{"formula": "MnMgF4", "sg": "C2/c", "case": "(010) surface, film thickness 10.8 Å", "xc": "WC", "ionization potential [eV]": 5.74}
{"formula": "SrCaI4", "sg": "P2/m", "case": "sheet, 1 layer", "xc": "vdW-DF3-opt2", "ionization potential [eV]": 6.96}